* rhombohedral In2Ga5As7 (space group R3m, no. 160): DFT (r2SCAN) formation energy from the elements -0.41 eV atom⁻¹
* Au5Sn (space group C2/m): DFT-PBEsol (remark: without LO-TO splitting) highest optical phonon frequency at Γ 139 cm-1
* trigonal TiRuV2N4 (space group P3m1, no. 156): hybrid DFT (HSE06) calculated band gap 0.00 eV
* orthorhombic InS (space group Pnnm, no. 58), +0.5% biaxial strain in the (100) plane: r²SCAN+rVV10 calculated band gap 1.36 eV [experiment: unstrained InS (orthorhombic, Pnnm): band gap = 1.9 eV]